Calculations on trigonal SrRuTeO6 [P312] (uniaxially strained by -1.6% along [0001]) with HSE yield a unit-cell edge length a of 5.231 Å, a cell length c of 5.295 Å, a mass per unit volume of 5.455 g/cm³, an average nearest-neighbour interatomic distance of 2.002 Å, a minimum distance from Ru to its nearest neighbors of 1.985 Å and a longest Ru–X distance (X = first-shell neighbor) of 1.985 Å. With HSE12s, we obtain for orthorhombic CuZn2Al [Pmm2] a calculated band gap Eg of 0.00 eV. Calculations on trigonal MgAl2ZrO6 [P-3m1] with r2SCAN+rVV10 (remark: doubtful) yield a mh* (harmonic average over directions) of 2.103 m_0. Calculations on orthorhombic TaPt2Cu [Pmmm] with EAM (force field) yield a bulk modulus B of 206 GPa. With r²SCAN, we obtain for rhombohedral LiIrSe2 [R-3m] (remark: doubtful) an εs of 39.0. With SevenNet-l3i5 (machine-learned potential), we obtain for hexagonal CaIrAs [P-6m2] an average volume per atom of 21.3 Å3/atom. Calculations on rhombohedral KRhSe2 [R3m] with PBEsol+DMFT yield a maximum long-time d-shell magnetic moment in the paramagnetic phase of 0.028 Bohr magnetons and a largest instantaneous d-shell magnetic moment of 1.166 Bohr magnetons. With GGA-PBEsol, we obtain for In3Ge2Bi2 [C2/m] an average volume per atom of 27.0 Å3/atom. With PET-MAD-S 1.6 (machine-learned potential), we obtain for tetragonal Ti2HfNbC4 [P4mm] a c44 of 155.2 GPa, a VRH Poisson's ratio of 0.201, a longitudinal wave velocity of the polycrystalline aggregate of 7.884 km/s, a transverse wave speed cT in a polycrystalline solid of 4.822 km/s and a Debye temperature from elastic wave velocities of 711.4 K. Calculations on tetragonal ordered Sc0.75Ga0.25N [I4/mmm] (pressure: 7.5 GPa) with r²SCAN yield a volumetric strain of -3.266 %. With r2SCAN+SOC, we obtain for Na3H2F [Immm] an average volume per atom of 13.1 Å3/atom. Calculations on rhombohedral Ru2O3 [R-3c] with r²SCAN yield an average DOS within approximately ±0.2 eV of the Fermi level of 0.428 states/eV per atom.